Formula, Symmetry, Method, Result
tetragonal La4Sb2N, #139, r2SCAN+rVV10, spontaneous magnetization 0.11 T; spin polarization P at the Fermi energy -22 %
orthorhombic Ga2GeO4, #40, r²SCAN, modulus of rigidity (G) 26.8 GPa; modulus of elasticity in tension 68.7 GPa; Poisson's ratio 0.28; ρ 4.46 g/cm³; bulk modulus −V(∂P/∂V) 48.2 GPa; AU 1.9
orthorhombic LaMn5Si3, #63, r²SCAN, magnetic moment 0.00 μ_B/atom
monoclinic Cs2Cu2MnCl6, #12, r2SCAN+U+rVV10, me* 0.38 m₀
triclinic Ru2Rh5Pt2, #2, r²SCAN, absorption cross section per unit volume of a small sphere in water from 400 to 700 nm 6.3 μm²/μm³; absorption cross section per unit volume of a small sphere in water from 700 to 1350 nm 1.4 μm²/μm³
trigonal Rb2MnFeH6, #164, r²SCAN, number of electrons in occupied 1s states per H atom 1.4; H 1s-band center vs. VBM (occupied states) -4.07 eV
monoclinic Bi2O2(SO4), #15, r²SCAN, EFG Vzz (Bi) -28.6 ×10²¹ V/m²; η of the EFG at Bi 0.87; absolute value of the nuclear quadrupole coupling constant of bismuth 292 MHz; position of the highest-frequency peak in the bismuth NQR spectrum 45.6 MHz; EFG Vzz (S) 0.152 ×10²¹ V/m²; η of the EFG at S 0.72
tetragonal Cu3SiS4, #121, r²SCAN, Im ε_inter at ħω = 0.5 eV 16; Im ε_inter at ħω = 0.75 eV 6.7; Im ε_inter at ħω = 1 eV 3.1; Im ε_inter at ħω = 1.25 eV 1.3; Im ε_inter at ħω = 1.5 eV 0.95; Im ε_inter at ħω = 2 eV 0.39
SrY3Mg4, P4/mmm, r²SCAN, Im ε_inter at ħω = 0.5 eV 47; Im ε_inter at ħω = 0.75 eV 26; Im ε_inter at ħω = 1 eV 19; Im ε_inter at ħω = 1.25 eV 19; Im ε_inter at ħω = 1.5 eV 18; Im ε_inter at ħω = 2 eV 14
LaNi3Al2, P6/mmm, r²SCAN, La 5d partial density of states at the Fermi level per eV per La atom 0.70; La 4f partial density of states at the Fermi level per eV per La atom 0.060; Ni 3d partial density of states at the Fermi level per eV per Ni atom 0.43; Al 3p partial density of states at the Fermi level per eV per Al atom 0.27
monoclinic C18H17BrN2O2, #4, r2SCAN+rVV10, number of electrons in occupied 2p states per C atom 2.7; C 2p-band center vs. VBM (occupied states) -5.27 eV; number of electrons in occupied 1s states per H atom 0.6; H 1s-band center vs. VBM (occupied states) -6.17 eV; number of electrons in occupied 2p states per O atom 4.7; O 2p-band center vs. VBM (occupied states) -3.95 eV
cubic LaYCuGa, #216, r²SCAN, La–Cu nearest-neighbor distance 3.15 angstrom; Y–Cu nearest-neighbor distance 3.15 angstrom; Y–Ga nearest-neighbor distance 3.15 angstrom
orthorhombic NaNp2F9, #62, r2SCAN+U, μ_Np 2.63 μ_B
SrAu2P4, Fddd, r²SCAN, ∂Eg/∂p -1.3 meV/GPa; computed bandgap volume deformation potential αV 0.05 eV; computed volume deformation potential of the minimum direct band gap 0.27 eV; bulk modulus −V(∂P/∂V) 40.4 GPa
tetragonal MnPt6Ag, #123, r²SCAN, ΔHf -0.26 eV atom⁻¹
hexagonal Pr2CBr, #194, r²SCAN, modulus of rigidity (G) 40.2 GPa; modulus of elasticity in tension 101 GPa; Poisson's ratio 0.26; ρ 6.45 g/cm³; bulk modulus −V(∂P/∂V) 69.1 GPa; AU 0.00